First-principles data

According to r²SCAN+D3(BJ)-ATM, BeS5Zn4(11-20) surface (space group R3m, rhombohedral) (3.7 Å thick film) has an ionization potential (IP) of 6.55 eV.
According to HSE06, elpasolite CrF6NaRb2(110) surface (5.9 Å thick film) has an ionization potential (IP) of 6.71 eV.
At the HISS level, a (10-11) slab of potassium trifluorostannate(II) (KSnF3) (space group R-3, rhombohedral) (21.4 Å thick film) shows an ionization potential (IP) of 6.04 eV.
At the r2SCAN level, a film, in (010) orientation, of BaPZn (approximately 12 Å thick, indexed in the ordered unit cell, with Cu on the outermost Zn sites) shows an ionization potential (IP) of 2.64 eV.
According to HSE06, AuNaSe2(010) surface (space group P21/c, monoclinic) (4.2 Å thick film) has an ionization potential (IP) of 5.34 eV.
According to MS1, Fr2H6Pd(110) surface (space group Fm-3m, cubic) (9.6 Å thick film) has an ionization potential (IP) of 5.23 eV.
At the PBEsol level, AgSbSe(010) surface (space group Pnma, orthorhombic) (4.3 Å thick film) shows an ionization potential (IP) of 4.96 eV.
At the r2SCAN level, the (010) surface of LaInO3 (space group P21/m) (6.1 Å film) shows an ionization potential (IP) of 5.28 eV.